Calculated properties

Formula  Space group  Functional  Real part of the refractive index  Birefringence
ordered Sn₀.₇₅Ge₀.₂₅S  R3  r2SCANh, of the electrons alone, at long wavelengths  3.119  0.095